Simulation summary

Calculations on the surface reaction BHOC(CH3)(CHC(CH3)(O))_ads → acac_ads + BH_ads on Co(0001) (acac: acetylacetonate) with harmonic transition-state theory on optB88-vdW//rev-vdW-DF2 (remark: the same calculation in rev-vdW-DF2 missed its lab check on barriers) yield a log10 k_fwd (s⁻¹) at 200 °C of 1.6, a log10 k_fwd (s⁻¹) at 300 °C of 3.6, a log10 k_fwd (s⁻¹) at 400 °C of 5.1 and a base-10 logarithm of the per-site reverse rate constant in s⁻¹ at 300 °C and unit coverages of 7.4. Calculations on H interstitial defect in amorphous Ga2O3 (realization no. 4 of the 180-atom cell, electron chemical potential at the CBM, atomic reference ½H2) with hybrid DFT (HSE06) (remark: a learned potential made the glass; not checked against measurements) yield a site-minimum formation energy, charge +1 of -0.07 eV and an E_form at the most stable site (q = -1, hydride only for q = -1) of -0.21 eV. Calculations on Ru on the N site (RuN) in Ta4N3 (tantalum nitride) [I4/mmm] (ordered alloy, lowest of the nonequivalent lattice sites) with optB86b-vdW on r2SCAN geometries (remark: not checked against measurements) yield a defect formation energy of dissolved Ru, chemical potentials set by bulk Ru and N2 of 7.80 eV. With HSE06 on r2SCAN geometries, we obtain for an O atom (bonded to 3 Ga; to 2 In and 2 Ga without the defect; 2.94 Å from the defect) at interstitial H (charge +1; as a hydroxyl; nearest metals Ga at 2.3 Å, Ga at 2.5 Å, Zn at 2.7 Å, Ga at 3.3 Å and In at 3.3 Å) in non-crystalline In–Ga–Zn oxide with [In]:[Ga]:[Zn] = 2:1:2 (remark: such values missed their lab check; a learned potential made the glass; includes a lasting rearrangement of the glass) a ¹⁷O quadrupole coupling constant (C_Q) of -2.35 MHz. With DFT (PBEsol), we obtain for polar orthorhombic Hf0.5Zr0.5O2 (space group Pca2_1) with 6.25% of the cations replaced by Sc and 3.12% by W (zero stress, single Zr15Hf14Sc2WO64 SQS, single domain, axis 1 ∥ long axis, axis 3 ∥ P (fluorite reference)) (remark: not checked against measurements) a stiffness matrix element C11 of 356 GPa, a stiffness matrix element C22 of 377 GPa, a stiffness matrix element C33 of 367 GPa, a stiffness matrix element C23 of 124 GPa, a stiffness matrix element C13 of 106 GPa and a stiffness matrix element C12 of 139 GPa. With RPBE on r2SCAN geometries, we obtain for the recoil ejection of F from the surface of (101)-oriented α-cristobalite SiO2 with surface fluorine at an areal density of 4.9 × 10¹⁴ cm⁻² (F recoil perpendicular to and away from the surface, outermost site, 1 F–Si surface bond, cell area 1.63 nm², 0 K) (remark: not checked against measurements) a single-point removal energy of neutral F with no geometry optimization of 6.74 eV. Calculations on an O monovacancy next to a Ga monovacancy (VO–VGa) in InGaZnO4 (indium gallium zinc oxide) [P2/m] (Ga and Zn ordered in rows, charge 0, spin 1/2, on the O site with 2 Ga and 2 Zn at a mean 1.99 Å, about C1 symmetry, nucleus: Ga with 5 O at 1.88 to 2.12 Å, 3.86 Å from the atom with the most spin) with PBEsol on HSE06 geometries (remark: the isotropic part lacks core polarization) yield an isotropic hyperfine parameter a(⁶⁹Ga) of -10.2 MHz and an anisotropic part (A∥ − a_iso)/2 of the ⁶⁹Ga hyperfine interaction of 1.42 MHz. With transition-state theory on HSE06-D3(BJ)//r2SCAN+rVV10, we obtain for the reaction [C2H3O2]* + Ru(tmm)(CO)3 → [C2H3O2]Ru(tmm)(CO)2* + CO (Ru(tmm)(CO)3 = tricarbonyl(trimethylenemethane)ruthenium) at a full inhibitor layer of acetic acid (bound by AcOH + OH* → C2H3O2* + H2O; 5.6 per nm²) on Cu2O(100) with 5.6 bridging OH per nm² (a model of copper's native oxide) (1.43 nm² cell, gas at 10 Pa) (remark: not checked against measurements; the separated products may be too high; with estimated vibrations) a 250 °C desorption rate constant of the gaseous product, as log10(k/s⁻¹) of 12.9.